Compound	Space group	Method	Density of states within about 0.2 eV of the Fermi energy [states/eV per atom]
cubic intermetallic Nb6MoPt	Pm-3	DFT (r2SCAN)	0.948